First-principles data

According to vdW-DF-C09, Sb substituting for Bi in In2PBi (space group I-42d) (1 in 8) (remark: doubtful: it includes the strain energy of another functional's geometry) has a substitutional energy of -0.28 eV.
According to r²SCAN+rVV10, a neutral F vacancy (Vac_F) in monoclinic ZrVO4F (space group C2/m, No. 12) (28-atom cell) has a calculated max. energy gap near E_F of 2.965 eV and a calculated HOMO-LUMO energy gap ΔE_HL of 0.061 eV.
At the DFT-r2SCAN level, a (10-10) slab of trigonal Ga6P5As (space group P31m, No. 157) (11.6 Å film) shows a calculated band gap of 1.72 eV.
According to DFT-r2SCAN, a (110) slab of tetragonal TiMo2 (space group I4/mmm, No. 139) (4.4 Å film) has a near-Fermi-level density of states (DOS, window half-width ≈ 0.2 eV) of 1.494 states/eV per atom.
According to SCAN, orthorhombic Mg2ZnNiO4 (space group Cmmm, No. 65) (remark: not the ground state) has a maximum site-projected spin moment of 1.647 Bohr magnetons.
According to r²SCAN+SOC, a (110) slab of tetragonal Ti3AuAl2 (space group P4/mmm, No. 123) (6.0 Å film) has an electron work function of 4.17 eV.
At the DFT-PBEsol level, a (10-10) slab of trigonal Y3ZnGa2 (space group P-3m1, No. 164) (12.9 Å film) shows a specific surface energy of 1.31 J/m2.
According to HISS+SOC, monoclinic TaW4N5 (space group Cm, No. 8) has a near-Fermi-level density of states (DOS, window half-width ≈ 0.4 eV) of 0.390 states/eV per atom.
According to DFT-PBEsol, Cl at the O position (Cl_O) (site 4 of 5) in orthorhombic NaNb3O8 (space group Pmmn, No. 59) (1 in 32) (remark: doubtful) has a net magnetic moment of the simulation cell (spin only) of 0.333 Bohr magnetons and a maximum site-projected spin moment of 0.041 Bohr magnetons.
At the DFT-HSE06 level, Zn substituting for Cd in CuCd2GaTe4 (space group I-42m) (1 in 8) shows a substitutional energy of -0.06 eV.
At the DFT-HSE06 level, the (10-10) surface of Ti2Si (space group P63/mmc) (3.8 Å film) (remark: doubtful: it includes the strain energy of another functional's geometry) shows a specific surface energy of 2.47 J/m2.
At the PBE0 level, P substituting for O (site 2 of 3) in Mn4SnO8 (space group C2/m) (1 in 16) (remark: not the ground state) shows a calculated max. energy gap near E_F of 2.701 eV, a calculated HOMO-LUMO energy gap ΔE_HL of 2.701 eV, a net magnetic moment of the simulation cell (spin only) of 33 Bohr magnetons and a maximum site-projected spin moment of 4.412 Bohr magnetons.
At the HISS level, diamond-cubic Ge shows a calculated max. energy gap near E_F of 1.353 eV and a calculated HOMO-LUMO energy gap ΔE_HL of 1.353 eV.
At the DFT-HSE06 level, orthorhombic Pd6SeS (space group Amm2, No. 38) shows a calculated band gap of 0.00 eV.
According to DFT-HSE06, triclinic CsRbCd2OSe2 (space group P-1, No. 2) has a formation enthalpy of -1.09 eV atom⁻¹.
According to r²SCAN-L, HfNb2Mo3 (space group P4/mmm) has a near-Fermi-level density of states (DOS, window half-width ≈ 0.4 eV) of 1.086 states/eV per atom.
At the SevenNet-l3i5 (machine-learned potential) level, tetragonal Hf4NbN5 (space group I4/m, No. 87) shows a bulk modulus B_0 of 280 GPa.
According to DFT-HSE06, Mn at the Sc position (Mn_Sc) (12-fold site) in hexagonal Sc6MoAs2 (space group P-62m, No. 189) (1 in 18) has a near-Fermi-level density of states (DOS, window half-width ≈ 0.4 eV) of 0.361 states/eV per atom, a spin polarization near E_F of -4.93 %, a net magnetic moment of the simulation cell (spin only) of 4.587 Bohr magnetons and a maximum site-projected spin moment of 4.347 Bohr magnetons.
At the DFT-r2SCAN level, rock salt InAs shows a near-Fermi-level density of states (DOS, window half-width ≈ 0.4 eV) of 0.529 states/eV per atom.
According to HISS, a (110) slab of tetragonal Ru4PdSi5 (space group P4/mmm, No. 123) (8.3 Å film) has a near-Fermi-level density of states (DOS, window half-width ≈ 0.2 eV) of 0.289 states/eV per atom.
At the DFT-HSE06 level, a 2D form of monoclinic PbGeI4 (space group C2/m, No. 12) (4 layers) shows a calculated lowest direct bandgap of 2.820 eV.
According to DFT-r2SCAN, B at the C position (B_C) in hexagonal Hf2ZnC (space group P6_3/mmc, No. 194) (1 in 8) has a substitutional energy of 1.41 eV.
At the optPBE-vdW level, Co at the Fe position (Co_Fe) (site 1 of 5) in monoclinic Fe11Si (space group C2/m, No. 12) (1 in 33) shows a near-Fermi-level density of states (DOS, window half-width ≈ 0.4 eV) of 0.910 states/eV per atom, a spin polarization near E_F of 2.99 %, a net magnetic moment of the simulation cell (spin only) of 72.09 Bohr magnetons and a maximum site-projected spin moment of 2.374 Bohr magnetons.
At the DFT-PBEsol level, a slab cut parallel to the (110) plane of ZrAu2 (about 10 Å thick, with Cd for the outermost Au) shows an electron work function of 4.19 eV.
According to N12, Sc at the In position (Sc_In) in damiaoite (PtIn2) (1 in 16) has a near-Fermi-level density of states (DOS, window half-width ≈ 0.4 eV) of 0.443 states/eV per atom.
According to HISS, a (100) slab of monoclinic BaPt2GeBi (space group P2_1/m, No. 11) (14.3 Å film) (remark: doubtful: it includes the strain energy of another functional's geometry) has a specific surface energy of 0.69 J/m2.
According to r²SCAN+SOC, neutral Mo on the W site (Mo_W) (site 3 of 4) in monoclinic W7MoN8 (space group P2, No. 3) (32-atom cell, from the pure elements) (remark: doubtful: it includes the strain energy of another functional's geometry) has a formation enthalpy of -0.63 eV.
According to PET-MAD-S 1.6 (machine-learned potential), a (100) slab of tetragonal Ir8Cu (space group I4/mmm, No. 139) (16.2 Å film) has a specific surface energy of 2.86 J/m2.
At the DFT-PBEsol level, a (100) slab of monoclinic Ca3Ag2F8 (space group P2/m, No. 10) (13.3 Å film) shows a calculated band gap of 1.84 eV.
According to DFT-HSE06, Ag at the Cu position (Ag_Cu) (site 1 of 4) in monoclinic Cu9Sn2Sb (space group C2/m, No. 12) (1 in 36) has a near-Fermi-level density of states (DOS, window half-width ≈ 0.4 eV) of 0.201 states/eV per atom.
At the DFT-r2SCAN level, vanadium at the Ti position (site 3 of 3) in monoclinic PbTi3O7 (space group P2_1/m, No. 11) (1 in 12) shows a net magnetic moment of the simulation cell (spin only) of 1 Bohr magnetons.
At the vdW-DF level, a (110) slab of tetragonal CrMnAl2 (space group P4mm, No. 99) (8.2 Å film) shows an electron work function of 4.38 eV.